According to r2SCAN, discandium carbide (Fd-3m) has a states at the Fermi level of 0.55 per eV per atom. According to r²SCAN+U shifted to the HSE06 gap, TaV(PO4)3 (R3c) has a refractive index at long wavelengths of 1.79, an electronic permittivity of 3.20, a refractive index at 589 nm of 1.84, a birefringence at long wavelengths of 0.014, a birefringence at 589 nm of 0.015 and an onset of direct absorption at 1 per μm of 2.88 eV.